Computed values

Formula	Symmetry	Functional	Result
orthorhombic indium oxide fluoride (InOF)	Fddd	r2SCAN	b-axis hole mass m_h,b 0.72 m_0; hole mass along the a-axis 0.77 m_0; c-axis hole effective mass 4.5 m_0
orthorhombic KIn2Sn2Br7	Imm2	r²SCAN+rVV10	hole mass along the a-axis 0.17 m_0; c-axis hole effective mass 5.4 m_0
monoclinic C2H10As2N2O4	C2/c	r²SCAN+rVV10	b-axis hole mass m_h,b 1.4 m_0; hole effective mass perpendicular to the bc plane 1.9 m_0; c-axis hole effective mass 14 m_0
FrY2F7	Cmmm	r2SCAN	b-axis hole mass m_h,b 3.3 m_0; hole mass along the a-axis 4.3 m_0; c-axis hole effective mass 4.8 m_0
trigonal RbNiInBr6	P312	r²SCAN+U+rVV10	hole eff. mass (ab plane) 2.5 m_0
monoclinic K2CuUCl8	P2/m	r²SCAN+U	b-axis hole mass m_h,b 2.0 m_0; effective mass of holes at 17° to the bc-plane normal 30 m_0
monoclinic beryllium diphosphide (BeP2)	C2/c	r2SCAN	b-axis hole mass m_h,b 0.35 m_0; m* of holes at 3° from the a-axis 0.35 m_0; effective mass of holes at 3° to the ab-plane normal 0.43 m_0
trigonal PbCrPuO6	P-31c	r2SCAN	hole eff. mass (ab plane) 3.3 m_0; c-axis hole effective mass 5.2 m_0
Na2In2GeSe6	Cc	r²SCAN+rVV10	hole mass 3° off [101] 0.49 m_0; hole mass 4° off [10−1] 8.0 m_0; b-axis hole mass m_h,b 18 m_0
monoclinic Na2Sc2NpSe6	C2/m	r²SCAN+rVV10	hole mass along the a-axis 3.3 m_0; b-axis hole mass m_h,b 5.1 m_0
orthorhombic C4H7NO2S	P212121	r²SCAN+rVV10	hole mass along the a-axis 3.0 m_0; c-axis hole effective mass 5.7 m_0
monoclinic RbK2Tl3I6	C2/m	r²SCAN+rVV10	hole mass 16° off [10−1] 1.2 m_0; b-axis hole mass m_h,b 2.5 m_0; hole mass 25° off [101] 2.9 m_0
triclinic Li2AgHgF6	P1	r2SCAN	hole mass 8° off [01−1] 2.9 m_0; hole mass 6° off [011] 4.0 m_0; effective mass of holes at 7° to the bc-plane normal 28 m_0
monoclinic Dy3Si2O6Cl5	C2/m	r2SCAN	b-axis hole mass m_h,b 3.1 m_0; effective hole mass along a direction tilted 10° from the c axis 5.4 m_0; effective mass of holes at 10° to the bc-plane normal 14 m_0
tetragonal Ba2GaMoO6	I4/mmm	r²SCAN+U	hole eff. mass (ab plane) 3.3 m_0; c-axis hole effective mass 6.0 m_0
BaDyFe4O7	P1	r²SCAN+U	hole mass 7° off [111] 3.0 m_0; hole mass 12° off [1−11] 3.5 m_0; hole mass 12° off [1−1−1] 7.3 m_0